Simulation summary

Cu (111), bare, reaction AlCl3 → AlCl2* + Cl* at a full inhibitor layer of aniline (bound by aniline → C6H6N* + ½ H2; 5.4 per nm²), 1.48 nm² supercell, gas pressure 10 Pa by transition-state theory on r²SCAN+rVV10 (remark: not checked against measurements; an inhibitor lifts off the surface, over an unknown barrier; from a constrained structure, not a true saddle; includes a rearrangement of the surface; the top may be a constrained point on the way into the layer; with estimated vibrations) → Arrhenius activation energy Ea with the adsorbed state as initial state, T = 250 °C 0.89 eV, log₁₀ of the Arrhenius prefactor for the surface reaction starting from the adsorbed state, in s⁻¹, at 250 °C 13.5, log10(k/s⁻¹) from the adsorbed state at 250 °C 4.9, log10 of the reverse rate constant in s⁻¹ at 250 °C 5.5, log10 of the site-normalised forward rate (s⁻¹) at 250 °C, reverse step neglected 0.2
amorphous Si3N4 with 4.3×10¹⁴ cm⁻² NH2 and 4.3×10¹⁴ cm⁻² NH, reaction [C8H17O3P]H* + Ru(EtCp)2 → [C8H17O3P]Ru(EtCp)* + EtCpH (Ru(EtCp)2 = bis(ethylcyclopentadienyl)ruthenium) at a full inhibitor layer of octylphosphonic acid (bound by OctPO3H2 + NH2* → PC8H18O3* + NH3; 4.3 per nm²), supercell area of 1.16 nm² by rev-vdW-DF2//r²SCAN+rVV10 (remark: not checked against measurements; from a constrained structure, not a true saddle; its edge-sharing tetrahedra may be unusually reactive; one patch of a glass that a learned potential made; the slab has a lower form) → energy of the transition state with respect to the separated reactants 7.48 eV, reaction barrier from the adsorbed state 8.02 eV
W (110), bare, reaction AlMe2(OiPr) → AlC4H10O* + CH3* (AlMe2(OiPr) = isopropoxodimethylaluminium) at a full inhibitor layer of aniline (bound by aniline → C6H6N* + ½ H2; 2.7 per nm²), 1.48 nm² supercell, gas pressure 10 Pa by transition-state theory on rev-vdW-DF2//r²SCAN+rVV10 (remark: not checked against measurements; an unconfirmed saddle; the inhibitors move aside, over an unknown barrier; the top may be a constrained point on the way into the layer; with estimated vibrations) → log10(k/s⁻¹) from the adsorbed state at 250 °C 1.8
bare Ru(0001), reaction Ni(dmap)2 → Ni(dmap)* + dmap* (Ni(dmap)2 = bis(1-dimethylamino-2-propoxo)nickel), 1.57 nm² cell by rev-vdW-DF2//r²SCAN+rVV10 (remark: r2SCAN+rVV10 missed its lab check on barriers; the adsorbed molecule has a nearly broken bond; the saddle may be that of another motion) → reaction barrier from the adsorbed state 0.03 eV
a-HfO2 slab with 6.7 surface OH per nm², MoCl5 adsorbed on a full inhibitor layer of acetylacetone (enol) (bound by Hacac + OH* → C5H7O2* + H2O; 3.3 per nm²), supercell area of 1.19 nm² by optB88-vdW//r²SCAN+rVV10 (remark: not checked against measurements; an electron may have moved between the precursor and the surface; one patch of a glass that a learned potential made; the adsorbed precursor is ionized, so this holds only at about one per cell) → adsorption energy for molecular (undissociated) adsorption, negative if favorable -1.11 eV
clean TiN(100) surface, reaction RuCpEt(CO)2 → Ru(C5H5)Et(CO)* + CO* (RuCpEt(CO)2 = dicarbonyl(cyclopentadienyl)(ethyl)ruthenium) at a full inhibitor layer of acetylacetone (enol) (bound by Hacac → C5H7O2* + ½ H2; 3.4 per nm²), less one molecule per cell,, supercell area of 1.78 nm² by r²SCAN+rVV10 (remark: not checked against measurements; an unconfirmed saddle; its electronic state is in doubt) → reaction barrier from the adsorbed state 1.97 eV
α-cristobalite SiO2(101) with 4.9 single silanols per nm², reaction O-[C3H9Si]* + MoCl5 → O-MoCl4* + [C3H9Si]Cl at a full inhibitor layer of (dimethylamino)trimethylsilane (bound by SiMe3(NMe2) + H* → SiC3H9* + C2H7N; 2.5 per nm²), less one molecule per cell,, 1.63 nm² cell by optB88-vdW//r²SCAN+rVV10 (remark: not checked against measurements) → reaction energy with the products still adsorbed, referenced to the separated reactants -0.14 eV, reaction energy from the separated reactants to the separated products -0.17 eV
a-Al2O3 (F coverage: 7.2 nm⁻²), reaction Hf(OtBu)4 → Hf(OtBu)3* + OtBu* (Hf(OtBu)4 = tetrakis(tert-butoxo)hafnium), supercell area of 2.22 nm² by r²SCAN+rVV10 (remark: one patch of a glass that a learned potential made; the slab has a lower form) → length of the new Hf-O bond in the product 2.07 Å, length of the new O-Al bond in the product 1.68 Å
(110)-oriented silicon terminated with one hydrogen per topmost surface atom, reaction MoCl5 → MoCl5* (in which the surface's Si-Si bond parts), 1.25 nm² supercell, gas pressure 10 Pa by transition-state theory on r²SCAN+rVV10 (remark: this method missed its lab check on sticking probabilities; the product can fall back, so it assumes a further step that takes 1 s; with estimated vibrations) → log10 of the site-normalised net rate (s⁻¹) at 150 °C, parallel reactions not considered -14.2, log10 of the site-normalised net rate (s⁻¹) at 250 °C, parallel reactions not considered -14.1, log10 of the site-normalised net rate (s⁻¹) at 350 °C, parallel reactions not considered -14.0, log10 of the site-normalised net rate (s⁻¹) at 450 °C, parallel reactions not considered -13.9